DFT results

* Hg₂SeTe(11-20) surface in #160, 11.2 Å thick: r2SCAN+rVV10 electron affinity 4.7 eV
* antifluorite Na₂S(111) surface, 3.8 Å thick: r²SCAN electron affinity 1.3 eV
* rutile GeO₂(101) surface in #136, 4.8 Å thick: GGA-PBE electron affinity 4.4 eV
* BN in #187, two-dimensional (2D) nanosheet, 2L: GGA-PBE (remark: doubtful) electron affinity 1.4 eV [experimental value: BN (cubic, F-43m): electron affinity -0.3 eV]